We ran r2SCAN+rVV10//rev-vdW-DF2 on atomic H adsorbed on Ru(0001) precovered with 1.3 PhEt per nm² (1.59 nm² cell, PhEt: ethylbenzene) (remark: the same calculation in rev-vdW-DF2 missed its lab check on clean surfaces; the clean surface's cell may differ in width) and found that its change in adsorption energy from the clean surface (positive if weaker) is 0.03 eV.